Simulation summary

At the HSE06-D3(BJ)//r²SCAN+rVV10 with a ωB97M-V cluster correction level, the etch step (*O)3Si(SH) + H2O(g) → (*O)2Si(OH)(SH) + *OH (H2O breaking the Si-O back bond) on (101)-oriented α-cristobalite SiO<sub>2</sub> with 4.9 single surface silanol groups per square nanometer (1.63 nm² cell) (remark: not checked against measurements) shows an E<sub>ads</sub> of the reactant (negative if bound) of -0.72 eV.

According to DD-r²SCAN, N on O's site in HfO2 (Pca21) (on the O site with 3 Hf neighbours at a mean 2.10 Å, net spin 1 μB at charge 0 and 0 μB at charge -1, in a metastable form at charge -1) has an acceptor level (0/−) above E<sub>v</sub> of 2.83 eV and an acceptor level (0/−) below E<sub>c</sub> of 4.04 eV.